Computed values

compound, space group, theory, a-axis length [Å], c [Å], experimental value
HoPO4, I41/amd, revTPSS, 6.894, 5.999, "a = 6.877, c = 6.018 Å (xenotime, single crystal, single-crystal X-ray diffraction)"